DFT results

Calculations on the (100) surface of ErPtZn [Pnma] (ending in Er over Zn) with DFT-r2SCAN yield an azimuthally averaged tensile surface stress of 1.3 N/m.
Calculations on the (11-1) surface of Rb2C6O4Br2·2H2O [P21/c] (ending in Br (out of BrH) over half a plane of Rb2O2, H (out of BrH) and OH) with r²SCAN+rVV10 yield an azimuthally averaged tensile surface stress of -0.2 N/m.